Computed values

Within spin-polarized r²SCAN+rVV10 on geometries relaxed without spin, a shorted capacitor of wurtzite Al0.67Sc0.33N (0001) on Pt(111) and under Zr-ended ZrN(111) (8 cation planes thick, ordered alloy with zigzag chains of the rarer cation, fcc Pt and rock-salt ZrN strained to fit the film, abrupt single-domain model, at the bottom electrode) (remark: the same calculation in r2SCAN+rVV10 missed its lab check; includes any change in the interface's bonding) is found to have a ΔφBn on switching P from pointing toward the electrode to pointing away from it of -0.58 eV.
Within spin-polarized r²SCAN+rVV10 on geometries relaxed without spin, a shorted capacitor of polar (Pca21) ZrO2 (001) between Ti-ended TiN(111) electrodes (8 cation planes thick, rock-salt TiN strained to fit the film, abrupt single-domain model, polarization counted from cubic fluorite, with 1/2 N added for each outermost cation at its top interface, at the bottom electrode) (remark: the same calculation in r2SCAN+rVV10 missed its lab check; a band edge is near the Fermi level in r2SCAN+rVV10, so carriers may spill into the film; electrons in the film probably pin an interface's barrier; includes any change in the interface's bonding) is found to have a ΔφBn on switching P from pointing toward the electrode to pointing away from it of 0.63 eV.
a zero-bias MIM junction of FE Hf0.5Zr0.5O2(001) (Pca2_1) with W(110) on both sides (8 cation planes thick, ordered alloy, bcc W strained to fit the film, single domain, polarization counted from cubic fluorite, with Ga in place of all the outermost cations and 1/2 O removed for each outermost cation at its top interface, at the top electrode) was studied in PBEsol on r²SCAN+rVV10 geometries (remark: the same calculation in r2SCAN+rVV10 missed its lab check; an interface reacted; includes any change in the interface's bonding), where its ΔφBn on switching P from pointing toward the electrode to pointing away from it equals 0.93 eV.
WZ Al0.67Sc0.33N(0001) between (0001)-oriented ruthenium plates with no voltage across them (8 cation planes thick, ordered alloy with zigzag chains of the rarer cation, hcp Ru strained to fit the film, abrupt single-domain model, with 1/3 N removed for each outermost cation at its top interface, at the bottom electrode) was studied in PBEsol on r²SCAN+rVV10 geometries (remark: the same calculation in r2SCAN+rVV10 missed its lab check; includes any change in the interface's bonding), where its ΔφBn on switching P from pointing toward the electrode to pointing away from it equals -0.38 eV.
a zero-bias MIM junction of FE Hf0.5Zr0.5O2(111) (Pca2_1) with Ru(0001) on both sides (6 cation planes thick, ordered alloy, hcp Ru strained to fit the film, abrupt single-domain model, polarization counted from cubic fluorite, with Zr in place of all the outermost cations at its top interface, at the bottom electrode) was studied in TASK on r²SCAN+rVV10 geometries (remark: the same calculation in r2SCAN+rVV10 missed its lab check; includes any change in the interface's bonding), where its ΔφBn on switching P from pointing toward the electrode to pointing away from it equals -0.21 eV.
Within PBEsol on r²SCAN+rVV10 geometries, a shorted capacitor of polar (Pca21) Hf0.5Zr0.5O2 (001) between Mo(110) electrodes (8 cation planes thick, ordered alloy, bcc Mo strained to fit the film, abrupt single-domain model, polarization counted from cubic fluorite, with 1/2 H added for each outermost cation at its top interface, at the bottom electrode) (remark: the same calculation in r2SCAN+rVV10 missed its lab check; includes any change in the interface's bonding) is found to have a ΔφBn on switching P from pointing toward the electrode to pointing away from it of 0.12 eV.
a shorted capacitor of polar (Pca21) Hf0.5Zr0.5O2 (111) between Ir(111) electrodes (6 cation planes thick, ordered alloy, fcc Ir strained to fit the film, abrupt single-domain model, polarization counted from cubic fluorite, with 1/2 F added for each outermost cation at its top interface, at the bottom electrode) was studied in RPBE on r²SCAN+rVV10 geometries (remark: the same calculation in r2SCAN+rVV10 missed its lab check; includes any change in the interface's bonding), where its ΔφBn on switching P from pointing toward the electrode to pointing away from it equals -0.12 eV.
a metal-ferroelectric-metal stack of (001)-oriented Pca2_1 Hf0.5Zr0.5O2 and Si-terminated CoSi2(001) at zero bias (8 cation planes thick, ordered alloy, fluorite-type CoSi2 strained to fit the film, abrupt single-domain model, polarization counted from cubic fluorite, with 1/2 O removed for each outermost cation at its top interface, at the top electrode) was studied in LDA on r²SCAN+rVV10 geometries (remark: the same calculation in r2SCAN+rVV10 missed its lab check; the electrode is strained by up to 5.1%; includes any change in the interface's bonding), where its ΔφBn on switching P from pointing toward the electrode to pointing away from it equals 0.38 eV.
Within RPBE on r²SCAN+rVV10 geometries, a shorted capacitor of wurtzite ZnO (0001) between MoSi2(110) electrodes (8 cation planes thick, tetragonal MoSi2 strained to fit the film, abrupt single-domain model) (remark: the same calculation in r2SCAN+rVV10 missed its lab check; the electrode is strained by up to 5.6%; carriers spilled into the film in r2SCAN+rVV10, so barriers and fields reflect a pinned band edge, not the interface; includes any change in the interface's bonding) is found to have a ΔφBn on switching P from pointing toward the electrode to pointing away from it of -0.78 eV.
an MFM capacitor at 0 V (ferroelectric: tetragonal P4mm PbZr0.5Ti0.5O3 (001), both electrodes: Cr (001)) (16 cation planes thick, ending in (Zr,Ti)O2 below and PbO above, ordered alloy, bcc Cr strained to fit the film, abrupt single-domain model, at the bottom electrode) was studied in PBEsol with a finer k-mesh on r²SCAN+rVV10 geometries (remark: the same calculation in r2SCAN+rVV10 missed its lab check; sensitive to spin; a band edge may be pinned at the Fermi level; carriers spilled into the film in r2SCAN+rVV10, so barriers and fields reflect a pinned band edge, not the interface; electrons in the film probably pin an interface's barrier; includes any change in the interface's bonding), where its ΔφBn on switching P from pointing toward the electrode to pointing away from it equals 0.38 eV.
Within LDA on r²SCAN+rVV10 geometries, a hexagonal wurtzite Al0.67Sc0.33N(0001) slab between the Ti-terminated (111) surfaces of two TiN electrodes shorted together (8 cation planes thick, ordered alloy with zigzag chains of the rarer cation, rock-salt TiN strained to fit the film, single domain, with 1/3 O added for each outermost cation at its top interface, at the bottom electrode) (remark: the same calculation in r2SCAN+rVV10 missed its lab check; the electrode is strained by up to 5.6%; an interface reacted; sensitive to spin; carriers spilled into the film in r2SCAN+rVV10, so barriers and fields reflect a pinned band edge, not the interface; includes any change in the interface's bonding) is found to have a ΔφBn on switching P from pointing toward the electrode to pointing away from it of -1.04 eV.
(0001)-oriented wurtzite-type ZnO between N-terminated WN(0001) electrodes at zero bias (idealized single-domain stack with sharp interfaces, film of 8 cation planes, its in-plane lattice imposed on WN (NiAs prototype)) was studied in PBEsol on r²SCAN+rVV10 geometries (remark: the same calculation in r2SCAN+rVV10 missed its lab check; an electrode reconstructed; a band edge is near the Fermi level in r2SCAN+rVV10, so carriers may spill into the film; includes any change in the interface's bonding), where its ΔφBn on switching P from pointing toward the electrode to pointing away from it equals -0.26 eV.
a zero-bias MIM junction of FE Hf0.5Zr0.5O2(001) (Pca2_1) with Cu(111) on both sides (film thickness 8 cation planes, chemically ordered alloy, face-centered cubic copper strained in-plane to match the film, atomically sharp interfaces, single-domain state, P measured from cubic fluorite) was studied in RPBE on r²SCAN+rVV10 geometries (remark: the same calculation in r2SCAN+rVV10 missed its lab check; includes any change in the interface's bonding), where its ΔφBn on switching P from pointing toward the electrode to pointing away from it equals -0.83 eV.
Within RPBE on r²SCAN+rVV10 geometries, a wurtzite GaN (0001) film sandwiched between short-circuited VO2-terminated SrVO3(001) electrodes (abrupt single-domain model, 8 cation planes across the film, cubic perovskite SrVO3 lattice-matched to the film by strain) (remark: the same calculation in r2SCAN+rVV10 missed its lab check; an electrode reconstructed; sensitive to spin; a band edge is near the Fermi level in r2SCAN+rVV10, so carriers may spill into the film; includes any change in the interface's bonding) is found to have a ΔφBn on switching P from pointing toward the electrode to pointing away from it of 1.49 eV.
a wurtzite-phase Al0.67Sc0.33N(0001) layer between two molybdenum (110) contacts held at the same potential (8 cation planes thick, ordered alloy with zigzag chains of the rarer cation, bcc Mo strained to fit the film, abrupt single-domain model, with Nb in place of the metal of the electrode's first plane at its top interface, at the bottom electrode) was studied in PBEsol on r²SCAN+rVV10 geometries (remark: the same calculation in r2SCAN+rVV10 missed its lab check; includes any change in the interface's bonding), where its ΔφBn on switching P from pointing toward the electrode to pointing away from it equals -0.38 eV.
Within PBEsol with a finer k-mesh on r²SCAN+rVV10 geometries, a shorted capacitor of polar (Pca21) Hf0.5Zr0.5O2 (001) between Ti-ended TiN(111) electrodes (8 cation planes thick, ordered alloy, rock-salt TiN strained to fit the film, abrupt single-domain model, polarization counted from cubic fluorite, with 1 O added for each outermost cation at its top interface, at the bottom electrode) (remark: the same calculation in r2SCAN+rVV10 missed its lab check; a band edge is near the Fermi level in r2SCAN+rVV10, so carriers may spill into the film; electrons in the film probably pin an interface's barrier; includes any change in the interface's bonding) is found to have a ΔφBn on switching P from pointing toward the electrode to pointing away from it of 0.44 eV.
Within spin-polarized r²SCAN+rVV10 on geometries relaxed without spin, an MFM capacitor at 0 V (ferroelectric: tetragonal P4mm PbTiO3 (001), both electrodes: Cr (001)) (16 cation planes thick, ending in TiO2 below and PbO above, bcc Cr strained to fit the film, abrupt single-domain model, at the top electrode) (remark: the same calculation in r2SCAN+rVV10 missed its lab check; carriers spilled into the film in r2SCAN+rVV10, so barriers and fields reflect a pinned band edge, not the interface; sensitive to the k-mesh; includes any change in the interface's bonding) is found to have a ΔφBn on switching P from pointing toward the electrode to pointing away from it of 0.05 eV.
ferroelectric orthorhombic (Pca2_1) HfO2(001) sandwiched between RhAl(110) electrodes under short-circuit conditions (8-cation-layer monodomain film, abrupt interfaces, CsCl-type RhAl electrodes strained to match, cubic fluorite as the polarization reference) was studied in r²SCAN+rVV10 (remark: this method missed its lab check; includes any change in the interface's bonding), where its ΔφBn on switching P from pointing toward the electrode to pointing away from it equals -0.65 eV and its effective screening length λ_eff equals -0.047 Å.
a wurtzite-phase Ga0.67Sc0.33N(0001) layer between two tungsten (110) contacts held at the same potential (film 8 cation planes thick with zigzag-chain ordering of the minority cation, bcc W electrode strained to the film's in-plane lattice, monodomain) was studied in LDA on r²SCAN+rVV10 geometries (remark: the same calculation in r2SCAN+rVV10 missed its lab check; an interface reacted; includes any change in the interface's bonding), where its ΔφBn on switching P from pointing toward the electrode to pointing away from it equals -0.61 eV.
Within PBEsol on r²SCAN+rVV10 geometries, an MFM capacitor at 0 V (ferroelectric: tetragonal P4mm PbZr0.5Ti0.5O3 (001), both electrodes: Rh (001)) (17 cation planes, PbO-terminated, ordered alloy, fcc Rh strained to the film, single domain) (remark: the same calculation in r2SCAN+rVV10 missed its lab check; the electrode is strained by up to 6.0%; an interface reacted; includes any change in the interface's bonding) is found to have a ΔφBn on switching P from pointing toward the electrode to pointing away from it of -0.03 eV.